DFT results

Q: What does DFT-PBEsol give for SrCu2SiAs in I4mm?
A: The basal-plane ρλ is 17.29 10⁻¹⁶ Ω m², the ρλ figure of merit for c-axis transport is 21.13 10⁻¹⁶ Ω m², the Voigt-Reuss-Hill Poisson ratio ν_VRH is 0.234, the speed of sound (longitudinal, polycrystalline) is 5.179 km s⁻¹, the transverse elastic wave velocity in the polycrystal is 3.051 km s⁻¹ and the Debye temperature (elastic) is 388.7 K.

Q: What does MACE-MPA-0+D3(BJ) (machine-learned potential) give for rhombohedral ordered CaSe₀.₅Te₀.₅ in R3̄m, no. 166?
A: The average volume per atom is 28.2 Å³ per atom.

Task: estimate the SG4 result for monoclinic SrTeF₆ in C2/m, no. 12 (remark: doubtful: it includes the strain energy of another functional's geometry).
Answer: enthalpy of formation -2.73 eV per atom

Q: What does DFT-r2SCAN give for hexagonal Sr₂PdAgP₂ in P6̄m2, no. 187?
A: The electronic DOS in a window of about ±0.2 eV centered on the Fermi energy is 0.202 states/eV per atom, the isotropically averaged Drude plasma energy is 3.697 eV, the ab-plane unscreened plasma frequency is 4.527 eV, the Drude plasma energy ħω_p along the c axis is 0.146 eV, the bulk resistivity × MFP, directional mean is 28.23 10⁻¹⁶ Ω m² and the basal-plane ρλ is 18.83 10⁻¹⁶ Ω m².

Task: estimate the DFT-PBEsol result for Hf2VIn in P4/mmm.
Answer: enthalpy of formation -0.09 eV per atom

Task: estimate the DFT-PBEsol result for monoclinic Ba₂V₃O₉ in P2₁, no. 4 ((001) in-plane biaxial strain of -0.5%).
Answer: wavenumber of the lowest-lying optical phonon at the Brillouin zone centre (negative if imaginary) 49.83 1/cm

Q: What does DFT-PBEsol give for hexagonal BaZnBO₃F in P6̄, no. 174?
A: The enthalpy of formation is -2.62 eV per atom.

Task: estimate the DFT-PBEsol result for SrCa2Se3 in Immm.
Answer: average volume per atom 26.8 Å³ per atom

Task: estimate the PET-OMat-S (machine-learned potential) result for Ba2Au2SnSbGe4 in Amm2.
Answer: wavenumber of the lowest-lying optical phonon at the Brillouin zone centre (negative if imaginary) 48.81 1/cm

Q: What does SevenNet-l3i5 (machine-learned potential) give for ZnHgSe2 in P3m1 (on the lattice of CdHgSe2)?
A: The wavenumber of the lowest-lying optical phonon at the Brillouin zone centre (negative if imaginary) is 25.49 1/cm.

Task: estimate the DFT-HSE06 result for cubic RuPtP in F4̄3m, no. 216.
Answer: electronic DOS in a window of about ±0.2 eV centered on the Fermi energy 0.261 states/eV per atom and average electron speed at the Fermi level 10.91 10⁵ m/s

Task: estimate the vdW-DF result for delta-AuSn in P63/mmc (+2.4% biaxial strain in the (0001) plane).
Answer: electronic DOS in a window of about ±0.2 eV centered on the Fermi energy 0.404 states/eV per atom, average electron speed at the Fermi level 10.11 10⁵ m/s and mean in-plane normal stress in the tension-positive convention 1.956 GPa

Q: What does MS1 give for Cu2ThSb2 in P-3m1 (remark: doubtful: the cell isn't fully relaxed)?
A: The average volume per atom is 22.6 Å³ per atom.

Q: What does DFT-PBEsol give for hexagonal Ti₆PtAs₂ in P6̄2m, no. 189?
A: The B_0 is 154 GPa.

Task: estimate the DD-RSH-CAM result for tetragonal ordered CdS₀.₆Se₀.₄ in I4̄m2, no. 119 (-1% uniaxial deformation along [001]).
Answer: calculated direct gap E_g,dir 2.190 eV

Q: What does mBEEF give for tetragonal Sr₂Mg₂SiGe in P4mm, no. 99?
A: The average volume per atom is 26.0 Å³ per atom.

Task: estimate the DFT-PBEsol result for tetragonal ordered Sn₀.₅Si₀.₅O₂ in I4̄, no. 82 ((001) in-plane biaxial strain of +4.5%) (remark: without LO-TO splitting).
Answer: maximum zone-center phonon frequency (no LO-TO splitting) 942 1/cm

Task: estimate the DFT (LDA) result for CdHg2Zn2Te5 in Imm2 (remark: doubtful: the gap is so narrow that the bands may be crossed or inverted).
Answer: calculated direct gap E_g,dir 0.054 eV

Q: What does DFT-r2SCAN give for Na2CdThTe4 in P2/m?
A: The density is 5.775 g/cm3, the mean NN distance is 3.112 Å, the length of lattice vector a is 7.720 Å, the b is 4.467 Å, the c lattice constant is 7.984 Å and the angle between the a and c axes of the conventional cell is 109.8 degrees.

Task: estimate the DFT-PBEsol result for tetragonal Mg₃Sc₂Au₂Zn in P4̄m2, no. 115.
Answer: average volume per atom 18.2 Å³ per atom

Q: What does DFT-HSE06 give for rhombohedral ordered Ge₀.₆Si₀.₄ in R3̄m, no. 166 ((0001) in-plane biaxial strain of +4.5%)?
A: The average volume per atom is 23.4 Å³ per atom.

Task: estimate the r2SCAN+rVV10 result for tetragonal LiAlS₂ in I4̄2d, no. 122.
Answer: enthalpy of formation -1.53 eV per atom

Q: What does MACE-MPA-0 (machine-learned potential) give for monoclinic Y₄Zr₃ScP₄ in C2/m, no. 12?
A: The B_0 is 93 GPa.

Q: What does DFT-HSE06 give for monoclinic Y₂GaCu₃O₆ in C2/m, no. 12?
A: The density is 5.346 g/cm3, the mean NN distance is 1.922 Å, the length of lattice vector a is 5.797 Å, the b is 10.04 Å, the c lattice constant is 6.026 Å and the angle between the a and c axes of the conventional cell is 108.9 degrees.